At the LDA level, a (110)-oriented surface of Y₂RuNi [P4/mmm, #123] (t_film = 7.1 Å) (remark: doubtful: it includes the strain energy of another functional's geometry) shows a γ_surf of 1.87 J/m2.

At the r2SCAN+SOC level, a (101̄0)-oriented surface of La₂PdAl₆ [P3̄m1, #164] (t_film = 5.2 Å) (remark: doubtful: it includes the strain energy of another functional's geometry) shows a γ_surf of 0.95 J/m2.

According to r²SCAN, the (010) surface of FeBi2HfO6 [P21/c] (6.0 Å film) has a γ_surf of 0.68 J/m2.

According to PBEsol, a (100)-oriented surface of Ca₂Au₂Al [C2/c, #15] (t_film = 14.8 Å) has a γ_surf of 0.71 J/m2.

According to PET-OMat-S (machine-learned potential), a (100)-oriented surface of SrY₄Se₅ [C2/m, #12] (t_film = 11.8 Å) has a γ_surf of 0.78 J/m2.

According to LDA, a (110)-oriented surface of HfCu₂ [I4/mmm, #139] (t_film = 11.5 Å) (remark: doubtful: it includes the strain energy of another functional's geometry) has a γ_surf of 1.85 J/m2.

At the OFR2 level, a (100)-oriented surface of Zr₃NbBi [C2/m, #12] (t_film = 10.9 Å) (remark: doubtful: it includes the strain energy of another functional's geometry) shows a γ_surf of 1.70 J/m2.

According to PBEsol, a (001)-oriented surface of HfPd₄Au₄ [I4/mmm, #139] (t_film = 7.8 Å) has a γ_surf of 1.80 J/m2.

At the PBEsol level, the (100) surface of Pb3SeTe2 [Pmmn] (6.7 Å film) shows a γ_surf of 0.54 J/m2.

At the HSE06 level, a (112̄0)-oriented surface of NiAs-type scandium monotelluride (t_film = 10.1 Å) (remark: doubtful: it includes the strain energy of another functional's geometry) shows a γ_surf of 0.73 J/m2.

At the r²SCAN level, a (101̄0)-oriented surface of Ti₆Pb₂O [P3̄m1, #164] (t_film = 15.4 Å) shows a γ_surf of 1.33 J/m2.

At the PBEsol level, a (010)-oriented surface of La₅IrGa₂ [Pbam, #55] (t_film = 6.0 Å) shows a γ_surf of 0.88 J/m2.